DFT (PBE) run on Ag3Cu3Sn2 [Pmm2, orthorhombic], -1.5% biaxial strain in the (100) plane (remark: doubtful) finished: energy difference ΔE with respect to the unstrained lattice = 2.265 meV per atom
DFT (PBEsol) run on Os4GeSi3 [R3], +3% biaxial strain in the (11-20) plane, other dimensions held finished: energy difference ΔE with respect to the unstrained lattice = 37.03 meV per atom, mean biaxial stress (tension positive) = 13.60 GPa
revPBE+D3(BJ) run on HP3-SiS2, -0.8% biaxial strain in the (001) plane (remark: doubtful: it relaxed to a cell whose proportions differ from the given one's by over 8%) finished: energy difference ΔE with respect to the unstrained lattice = 0.210 meV per atom, mean biaxial stress (tension positive) = -0.220 GPa
DFT (PBEsol) run on AgInSTe [I212121], -2.25% uniaxial strain along [010], other dimensions held finished: energy difference ΔE with respect to the unstrained lattice = 3.079 meV per atom, uniaxial stress σ (positive in tension) = -1.543 GPa
DFT (PBEsol) run on Pb5SeTe4 [R-3m, rhombohedral], -3% uniaxial strain along [11-20] finished: energy difference ΔE with respect to the unstrained lattice = 4.668 meV per atom, uniaxial stress σ (positive in tension) = -1.524 GPa
MACE-MPA-0 (machine-learned potential) run on Hf2ZrVO8 [Cmmm, orthorhombic], -3.6% biaxial strain in the (001) plane finished: energy difference ΔE with respect to the unstrained lattice = 29.92 meV per atom, mean biaxial stress (tension positive) = -11.28 GPa
MACE-MPA-0 (machine-learned potential) run on Ta2O5 [Pmm2, orthorhombic], -0.5% uniaxial strain along [100] (remark: doubtful) finished: energy difference ΔE with respect to the unstrained lattice = 0.684 meV per atom, uniaxial stress σ (positive in tension) = -3.430 GPa
DFT (PBEsol) run on ScCu3In2O6 [C2/m], +1.6% biaxial strain in the (001) plane finished: energy difference ΔE with respect to the unstrained lattice = 3.450 meV per atom, mean biaxial stress (tension positive) = 2.787 GPa
SevenNet-0 (machine-learned potential) run on Si2GeSn [Cm, monoclinic], +1% biaxial strain in the (001) plane, other dimensions held finished: energy difference ΔE with respect to the unstrained lattice = 1.855 meV per atom, mean biaxial stress (tension positive) = 1.176 GPa
DFT (PBEsol) run on Sn2PtSSe5, 2D sheet, +3% biaxial strain in its plane finished: energy difference ΔE with respect to the unstrained lattice = 18.41 meV per atom, mean in-plane 2D stress (positive = tensile) = 2.332 N/m
DFT (PBEsol) run on CuAlC2O6 [R-3, rhombohedral], -1.5% biaxial strain in the (0001) plane finished: energy difference ΔE with respect to the unstrained lattice = 3.793 meV per atom, mean biaxial stress (tension positive) = -4.550 GPa
DFT (PBEsol) run on W3MoO12 [P4/mmm], +1% biaxial strain in the (001) plane, other dimensions held finished: energy difference ΔE with respect to the unstrained lattice = 4.961 meV per atom, mean biaxial stress (tension positive) = 6.420 GPa
DFT (PBE) run on KNbH3 [Pm-3m, cubic], +2% biaxial strain in the (111) plane, other dimensions held finished: energy difference ΔE with respect to the unstrained lattice = 4.191 meV per atom, mean biaxial stress (tension positive) = 2.799 GPa
MACE-MPA-0 (machine-learned potential) run on inverse perovskite Ba3PbO, -2.4% biaxial strain in the (001) plane, other dimensions held finished: energy difference ΔE with respect to the unstrained lattice = 11.19 meV per atom, mean biaxial stress (tension positive) = -2.373 GPa
DFT (PBE) run on R8 Ge [R-3], +2.4% biaxial strain in the (0001) plane finished: energy difference ΔE with respect to the unstrained lattice = 9.323 meV per atom, mean biaxial stress (tension positive) = 2.783 GPa
DFT (PBE) run on rock salt NaF [Fm-3m, cubic], -2% uniaxial strain along [110] finished: energy difference ΔE with respect to the unstrained lattice = 1.377 meV per atom, uniaxial stress σ (positive in tension) = -1.470 GPa
BLYP run on cubic ZnS, +3% biaxial strain in the (001) plane finished: energy difference ΔE with respect to the unstrained lattice = 9.120 meV per atom, mean biaxial stress (tension positive) = 2.354 GPa
GFN1-xTB (tight binding) run on Sn4SiGe3 [P3m1, trigonal], +3.6% shear strain between [0001] and [11-20] finished: energy difference ΔE with respect to the unstrained lattice = 2.179 meV per atom, shearing stress (τ) = 0.672 GPa
PET-MAD-S 1.6 (machine-learned potential) run on SnGeO4, sheet, -1.6% uniaxial strain along a shortest lattice vector finished: energy difference ΔE with respect to the unstrained lattice = 3.082 meV per atom, uniaxial membrane stress (negative in compression) = -2.363 N/m
DFT (PBE) run on cubic Hf3N4, -1% biaxial strain in the (111) plane (remark: doubtful) finished: energy difference ΔE with respect to the unstrained lattice = 3.005 meV per atom
PBE+D3(BJ) run on ZnAl2SnO6 [P-3m1, trigonal], +2% biaxial strain in the (0001) plane, other dimensions held finished: energy difference ΔE with respect to the unstrained lattice = 10.04 meV per atom, mean biaxial stress (tension positive) = 7.204 GPa
DFT (PBE) run on HfSTe, 2D sheet, +0.75% biaxial strain in its plane finished: energy difference ΔE with respect to the unstrained lattice = 1.309 meV per atom, mean in-plane 2D stress (positive = tensile) = 0.735 N/m
DFT (PBEsol) run on Al4SbP3 [P-43m, cubic], +2% uniaxial strain along [001], other dimensions held finished: energy difference ΔE with respect to the unstrained lattice = 3.128 meV per atom, uniaxial stress σ (positive in tension) = 2.219 GPa
PET-OMat-S (machine-learned potential) run on Ag12Sn3Sb [Pmm2], +0.8% uniaxial strain along [001] finished: energy difference ΔE with respect to the unstrained lattice = 0.205 meV per atom, uniaxial stress σ (positive in tension) = 0.384 GPa